Simulation summary

RPBE predicts that interstitial C complexed with a missing Ru atom in RuSi [Pm3̄m] (remark: not checked against measurements) has a formation energy relative to the most stable C site in the extreme Ru-rich limit, where a native defect has zero formation energy of 1.07 eV, a formation energy relative to the most stable C site in the extreme Si-rich limit, where a native defect has zero formation energy of 0.00 eV and a formation energy above that of the most favorable C site, for chemical potentials at the middle of their allowed range of 0.00 eV.
DFT-PBEsol gives interstitial C complexed with a missing Cu atom in Cu₃Al [Pmmn] (vacancy on the 4e Cu site, with the a axis shorter than b) (remark: not checked against measurements; a lower pair with a displaced host atom isn't counted) a formation energy relative to the most stable C site in the extreme Cu-rich limit, where a native defect has zero formation energy of 1.02 eV, a formation energy relative to the most stable C site in the extreme Al-rich limit, where a native defect has zero formation energy of 0.83 eV and a formation energy above that of the most favorable C site, for chemical potentials at the middle of their allowed range of 0.93 eV.
DFT-PBEsol predicts that interstitial C complexed with a missing Al atom in Al₃V [I4/mmm] (vacancy on the 2b Al site, D022 structure) (remark: not checked against measurements) has a formation energy relative to the most stable C site in the extreme Al-rich limit, where a native defect has zero formation energy of 1.32 eV, a formation energy relative to the most stable C site in the extreme V-rich limit, where a native defect has zero formation energy of 0.57 eV and a formation energy above that of the most favorable C site, for chemical potentials at the middle of their allowed range of 0.94 eV.
RPBE gives C on Si's site in TiSi2 [Cmcm] (the 4c Si site whose nearest neighbor is Si at 2.38 Å) (remark: not checked against measurements) a formation energy relative to the most stable C site in the extreme Si-rich limit, where a native defect has zero formation energy of 0.77 eV.
DFT-PBEsol gives interstitial C next to a vacancy of Al in AuAl [P21/m] (vacancy on the 2e Al site whose nearest neighbor is Au at 2.59 Å, cell with β = 92°) (remark: not checked against measurements; a lower pair with a displaced host atom isn't counted; may depend on the cell's size; only metastable, as the same atoms are lower as a pair) a formation energy relative to the most stable C site in the extreme Au-rich limit, where a native defect has zero formation energy of 0.96 eV, a formation energy relative to the most stable C site in the extreme Al-rich limit, where a native defect has zero formation energy of 2.77 eV and a formation energy above that of the most favorable C site, for chemical potentials at the middle of their allowed range of 1.82 eV.
DFT (r2SCAN) gives the rearranged defect that began as C on Zr's site in Zr2Si [I4/mcm] (remark: not checked against measurements; a host atom left its site as it relaxed) a formation energy relative to the most stable C site in the extreme Zr-rich limit, where a native defect has zero formation energy of 5.84 eV, a formation energy relative to the most stable C site in the extreme Si-rich limit, where a native defect has zero formation energy of 2.32 eV and a formation energy above that of the most favorable C site, for chemical potentials at the middle of their allowed range of 3.32 eV.